DFT results

We ran GGA-PBEsol on orthorhombic Pd4In3Sb (#65) (in the Au4In3Sb lattice) (remark: doubtful) and found that its mean density of states in a window of roughly ±0.2 eV centred on EF is 0.560 states/eV per atom.